DFT results

## HgK₂O₁₀Si₄ (P-1)
r2SCAN results
formation energy: -2.58 eV per atom

## Br₂ClPbTl (Cmcm)
r2SCAN+rVV10 results
formation energy: -1.13 eV per atom